{"compound": "alpha-quartz SiO2", "system": "Re replacing Si (Re_{Si}), charge 0, spin 1/2, about C2 symmetry, nucleus: O with 1 Si at 1.63 Å and 1 Re at 1.86 Å, 1.86 Å from the atom with the most spin, mean of 2 alike", "method": "PBEsol on HSE06 geometries", "¹⁷O isotropic hyperfine coupling constant [MHz]": 3.22, "¹⁷O dipolar hyperfine coupling T (A∥ = a_iso + 2T) [MHz]": -8.75, "CQ(¹⁷O) [MHz]": -3.54, "Voronoi spin population of the atom [electrons]": 0.058}
{"compound": "HfZrO4", "space_group": "Pc", "system": "W–C defect pair (W_{Hf}–C_{O}), polar orthorhombic phase, Hf and Zr in alternate (001) planes, charge -1, spin 1/2, on the O site with 1 Hf and 2 Zr at a mean 2.11 Å, about C1 symmetry, nucleus: O with 1 Hf at 2.04 Å, 1 W at 2.09 Å and 1 Zr at 2.11 Å, 2.09 Å from the atom with the most spin", "method": "r²SCAN on HSE06 geometries", "remark": "in a test radical the isotropic part was over 25% off the all-electron value", "¹⁷O isotropic hyperfine coupling constant [MHz]": -7.00, "¹⁷O dipolar hyperfine coupling T (A∥ = a_iso + 2T) [MHz]": -5.03}
{"compound": "θ-Al2O3", "system": "vacancy–Si defect pair (V_{O}–Si_{Al}), charge 0, spin 1/2, on the Al site with 4 O at a mean 1.77 Å and the O site with 3 Al at a mean 1.79 Å, about C1 symmetry, nucleus: O with 1 Si at 1.70 Å and 2 Al at 1.88 to 1.94 Å, 4.27 Å from the atom with the most spin", "method": "DD-PBE0 on HSE06 geometries", "¹⁷O isotropic hyperfine coupling constant [MHz]": -45.7, "¹⁷O dipolar hyperfine coupling T (A∥ = a_iso + 2T) [MHz]": -4.83, "Voronoi spin population of the atom [electrons]": 0.030}
{"compound": "MgO", "space_group": "Fm-3m", "system": "Pt on Mg's site, charge 0, spin 1, about Oh symmetry, nucleus: O with 5 Mg at 2.02 to 2.12 Å and 1 Pt at 2.23 Å, 2.23 Å from the atom with the most spin, mean of 6 alike", "method": "DD-PBE0 on HSE06 geometries", "¹⁷O isotropic hyperfine coupling constant [MHz]": -38.5, "¹⁷O dipolar hyperfine coupling T (A∥ = a_iso + 2T) [MHz]": -9.05, "CQ(¹⁷O) [MHz]": -2.84, "Voronoi spin population of the atom [electrons]": 0.099}